Simulation summary

compound & space group & theory & result \\
\hline
In$_{5}$RuZr & P4/mmm & r2SCAN meta-GGA & mean atoms-in-molecules (AIM) basin volume for Zr 17.6 Å^3; mean atoms-in-molecules (AIM) basin volume for Ru 20.8 Å^3; mean atoms-in-molecules (AIM) basin volume for In 22.6 Å^3 \\
AgY$_{5}$Te$_{4}$ & I4/m & r²SCAN+rVV10 & mean atoms-in-molecules (AIM) basin volume for Ag 38.1 Å^3; mean atoms-in-molecules (AIM) basin volume for Y 17.2 Å^3; mean atoms-in-molecules (AIM) basin volume for Te 40.2 Å^3 \\